DFT results

## MgO4Ru (space group Pnc2, No. 30)
DFT (r2SCAN) results
minimum Ru–O interatomic distance: 1.84 Å
minimum Mg–O interatomic distance: 2.01 Å